DFT results

Q: What does r²SCAN with the gap of HSE06, with independent particles give for ordered Ba0.8Sr0.2O (R-3m, No. 166)?
A: The film k at 193 nm is 0.39 and the n_film(193 nm) is 2.25.

Q: What does r²SCAN give for the Y-Co-Al compound YCoAl2 (Cmcm, No. 63)?
A: The electrical resistivity of a square nanowire 8 nm wide at 300 K (r2SCAN, with any SOC correction) is 34.2 μΩ cm, the Drude momentum relaxation time of electrons at 300 K in r2SCAN, with any spin-orbit coupling correction included is 10.0 fs, the phonon contribution to the resistivity at 77 K from Ziman's formula with the r2SCAN functional and any spin-orbit coupling (SOC) correction is 4.88 μΩ cm, the unscreened free-carrier plasma energy (r2SCAN meta-GGA, any SOC correction included) is 3.69 eV, the r2SCAN phonon-limited temperature coefficient of resistivity α at 300 K with any correction for spin-orbit coupling is 0.375 % per K and the resistivity anisotropy ρ_max/ρ_min (r2SCAN, with any spin-orbit correction) is 2.51.

Task: estimate the r²SCAN result for CoNbO4 (cobalt niobium oxide) (C2/m, No. 12).
Answer: lattice contribution to the thermal conductivity at 300 K, maximized over direction (Boltzmann equation, r2SCAN functional) 31.18 W m⁻¹ K⁻¹

Task: estimate the r²SCAN result for Sr5Ag2O8 (I4/mmm).
Answer: net spin moment 0.00 μ_B/atom